Calculated properties

With revTPSS, we obtain for MnFePtNi (P4mm) a DOS near E_F (about ±0.2 eV) of 0.650 states/eV per atom, an average electron speed at the Fermi level of 4.056 10⁵ m/s, a spin polarization around the Fermi energy of -43.37 % and a maximum local spin moment of 3.549 Bohr magnetons.
With PBEsol, we obtain for CaCu5-type lanthanum pentanickel (remark: doubtful: the average over energy may be far from the value at the Fermi level itself, and can even change the other way) a DOS near E_F (about ±0.2 eV) of 1.065 states/eV per atom.
With PBEsol, we obtain for SrSi (Pnma) a DOS near E_F (about ±0.2 eV) of 0.316 states/eV per atom.
With LDA, we obtain for ordered Ta0.5Nb0.5O2 (Cmmm) a DOS near E_F (about ±0.2 eV) of 0.469 states/eV per atom.
Calculations on NbP (niobium phosphide) (P-6m2) (+0.75% (0001) biaxial strain) with PBE yield a DOS near E_F (about ±0.2 eV) of 0.288 states/eV per atom, an average electron speed at the Fermi level of 3.142 10⁵ m/s, an energy relative to the unstrained structure of 1.492 meV atom⁻¹ and a mean in-plane stress (negative in compression) of 1.954 GPa.
Calculations on TiNbO4 (Cmmm) (at 4 GPa) with PBEsol yield a DOS near E_F (about ±0.2 eV) of 0.554 states/eV per atom.
Calculations on B2 YRh (Pm-3m) with RPBE (remark: doubtful) yield a DOS near E_F (about ±0.2 eV) of 0.559 states/eV per atom and an average electron speed at the Fermi level of 4.807 10⁵ m/s.
With PBEsol, we obtain for an atomically thin sheet of MoTe2 (molybdenum ditelluride) (in-plane strain: +0.8%, biaxial) a DOS near E_F (about ±0.2 eV) of 0.242 states/eV per atom, an energy relative to the unstrained structure of 1.591 meV atom⁻¹ and a mean in-plane 2D stress (positive = tensile) of 0.993 N/m.
With PBE, we obtain for Au6STeCl2 (C2) (remark: doubtful) a DOS near E_F (about ±0.2 eV) of 0.102 states/eV per atom.
Calculations on CaMn2Te3 (P-3m1) with PBE+D2 (remark: not the ground state) yield a DOS near E_F (about ±0.2 eV) of 0.348 states/eV per atom, a spin polarization around the Fermi energy of 17.08 % and a maximum local spin moment of 4.278 Bohr magnetons.
Calculations on bunsenite (nickel(II) oxide) (+1.2% (001) biaxial strain) with WC (remark: not the ground state; doubtful) yield a DOS near E_F (about ±0.2 eV) of 0.627 states/eV per atom, an average electron speed at the Fermi level of 3.179 10⁵ m/s and a maximum local spin moment of 1.357 Bohr magnetons. Experimentally, unstrained NiO (Fm-3m) has an ordered moment of 2 μB (for Ni, bulk).
With optB88-vdW, we obtain for NbMoN2 (P-6m2) a DOS near E_F (about ±0.2 eV) of 0.406 states/eV per atom.